DFT results

[r2SCAN meta-GGA] R3m-phase InGaZnO4 doped on the Ga site at Re/(Re + Ga) = 11.1 at.% (1.4×10²¹ Re atoms/cm³), crystal with Ga and Zn in separate layers, periodic array of neutral dopants, at the undoped r2SCAN lattice, site symmetry m, no spin-orbit coupling (remark: not checked against measurements; another form is close in energy, and other methods may prefer it): first moment of the minority-spin Re d-derived conduction-band level, measured from the VBM = 4.07 eV, bottom of the minority-spin rhenium d level in the conduction band above the valence band edge = 3.62 eV, upper band edge of the Re d level (minority spin) in the CB above the VB edge = 4.45 eV, occupancy of the minority-spin Re d level in the conduction band = 0.0 %, Re weight of the minority-spin Re d level in the CB = 66 %